r²SCAN gives B6 Mn5 [Cmmm, No. 65] a R at λ = 450 nm of 48 %, a R at λ = 550 nm of 51 %, a R at λ = 633 nm of 53 % and a R at λ = 650 nm of 53 %. r²SCAN gives Ag1 Pt8 Sr3 [R3m, No. 160] a number of electrons in occupied 5d states per Pt atom of 9.1, a band center ε_5d − E_F of occupied Pt states of -3.09 eV, a number of electrons in occupied 4d states per Ag atom of 9.9 and a band center ε_4d − E_F of occupied Ag states of -4.27 eV.